Y3Zn2Al3 [Cmcm], neutral Y vacancy (next to 5 Al, 6 Y and 4 Zn), 48-atom cell by mTASK => electronic density of states near the Fermi level (within about 0.4 eV) 0.429 states/eV per atom
CrPd₉Au₂ [P4/mmm, No. 123], neutral Au(Pd) (site 2 of 4), 24-atom simulation cell by PBEsol (remark: not the ground state) => electronic density of states near the Fermi level (within about 0.4 eV) 1.166 states/eV per atom, spin polarisation near the Fermi level 21.26 %, maximum spin magnetic moment on a single atom 2.609 Bohr magnetons
Ir₂Sn₃ [C2/c, No. 15] by PBEsol (remark: without LO-TO splitting) => highest phonon wavenumber at q = 0 (without LO–TO splitting) 221 1/cm
AgAuPdSn [P3m1, No. 156], (11-20) facet, slab thickness = 6.2 Å by r2SCAN => electronic density of states near the Fermi level (within about 0.2 eV) 0.353 states/eV per atom
Rb₃LaCl₆ [R-3, No. 148], neutral V(Rb) (site 2 of 2), 30-atom simulation cell by PBEsol => maximum spin magnetic moment on a single atom 0.120 Bohr magnetons
Cu2Sb-type MnAlGe [P4/nmm], Ga substituting for Al, 1 in 8 by rSCAN (remark: doubtful: it includes the strain energy of another functional's geometry) => energy of substitution 0.3 eV
Co₂NiAl₃ [Cmmm, No. 65] by PBEsol => atomic volume 11 A^3/atom
ordered CdSe₀.₂Te₀.₈ [Imm2, No. 44], (010) facet, slab thickness = 11.3 Å by HISS => VBM depth below vacuum 6.0 eV
Ni₂AgCuAl₆ [P3m1, No. 156], neutral V(Al) (next to 1 Ag, 6 Al and 4 Ni), 40 atoms per supercell, pure elements as reference by SOGGA => formation enthalpy 2.3 eV
CoPdNi₃ [Imm2, No. 44] by PBEsol => net magnetization 0.8 μB/atom
ordered Pb₄SnSe₁.₅S₁.₅Te₂ [Amm2, No. 38] by HSE06 (remark: doubtful: it includes the strain energy of another functional's geometry) => formation energy referenced to the I4mm phases of Pb₄SnSe₃Te₂ and Pb₄SnS₃Te₂ 8.193 meV/atom
zircon-type LuVO4 [I41/amd], Er substituting for V, 1 in 6 by PBEsol => unit-cell parameter a 7.002 Å, length of lattice vector c 6.271 Å, avg. dopant–NN distance (4 neighbors) 2.013 Å, atomic volume change ΔΩ/Ω_0 1.387 %
HfNb₂C₃ [P-3m1, No. 164] by MS-PBEl => electronic density of states near the Fermi level (within about 0.2 eV) 0.268 states/eV per atom
YCu₄Zn₂ [I4/mmm, No. 139], (101) facet, slab thickness = 11.6 Å by HSE06 => electronic density of states near the Fermi level (within about 0.2 eV) 0.409 states/eV per atom
B2 IrAl, Sn(Ir), substituted fraction x = 1/16 by OFR2 => energy of substitution 4.6 eV
Zr₂TiS₆ [P-3m1, No. 164] by LDA (VWN) => calculated max. energy gap near E_F 0.305 eV, calculated HOMO-LUMO gap 0.305 eV
YbVO₄ [I4₁/amd, No. 141] by SOGGA (remark: 4f moments left out) => net magnetization 0.0 μB/atom
Ti2ZnGe3, (110) film, about 8 Å thick (on the ordered crystal's own axes), with Zr for the outermost Ti by r2SCAN => electronic density of states near the Fermi level (within about 0.2 eV) 0.446 states/eV per atom
HoCd₂ [P6/mmm, No. 191] by r2SCAN => net magnetization 1.4 μB/atom
LaPdGaAl [R3m], (11-20) surface, 8.5 Å film by PBEsol => surface energy σ 1.3 J/m2
RuAl₆ [Cmcm, No. 63], Pd(Al) (site 3 of 3), substituted fraction x = 1/24 by MACE-MPA-0 (machine-learned potential) => energy of substitution -0.9 eV
ZnTa₂N₄ [Fd-3m, No. 227] by MACE-MPA-0 (machine-learned potential) => bulk modulus B 184 GPa
VAgAl2 [P4/mmm], (110) surface, 7.8 Å film by HSE06 => electronic density of states near the Fermi level (within about 0.2 eV) 0.325 states/eV per atom
Mg₁₄NbBi [P-6m2, No. 187], neutral V(Mg) (next to 12 Mg), 48 atoms per supercell, pure elements as reference by PBEsol => formation enthalpy 0.6 eV
ordered Cs₁.₅Na₁.₅As [R-3m, No. 166] by PBEsol => formation energy per atom -0.3 eV/atom
Ag₂S [Cmcm, No. 63], Hg(Ag) (6-fold site), substituted fraction x = 1/16 by HSE06 => calculated max. energy gap near E_F 0.832 eV, calculated HOMO-LUMO gap 0.000 eV; vs observed: undoped Ag2S (α, monoclinic): band gap 1.0 eV (298 K, approximate value)
Zr₂AuC [Cmcm, No. 63], (100) facet, slab thickness = 6.5 Å by r2SCAN => electronic density of states near the Fermi level (within about 0.2 eV) 0.628 states/eV per atom
ordered Cd₀.₅Mg₀.₂₅Zn₀.₂₅S₀.₂₅Te₀.₇₅ [Cm, No. 8] by PBEsol => electron effective mass 0.12 m₀
Ba₂TlNbO₆ [C2/m, No. 12], P(O) (4-fold site), substituted fraction x = 1/24 by HSE12s => calculated max. energy gap near E_F 1.745 eV, calculated HOMO-LUMO gap 1.745 eV, net spin magnetisation per cell 1 Bohr magnetons, maximum spin magnetic moment on a single atom 0.487 Bohr magnetons
Ir₅RhAl₆ [Cmmm, No. 65], (010) facet, slab thickness = 12.7 Å by PBEsol => electronic density of states near the Fermi level (within about 0.2 eV) 0.314 states/eV per atom
Co₂Ni₂Cu₃ [Cm, No. 8] by PBEsol => net magnetization 0.6 μB/atom
ordered Zr₀.₅Ti₀.₅Se₂ [P2/m, No. 10], Al(Zr), substituted fraction x = 1/4 by rVV10 => electronic density of states near the Fermi level (within about 0.4 eV) 0.256 states/eV per atom